Simulation summary

According to r2SCAN meta-GGA, Ir₂KO₄ in P2₁/m, No. 11 (remark: the magnetic order is undecided) has a magnetic moment of 0.00 μB/atom.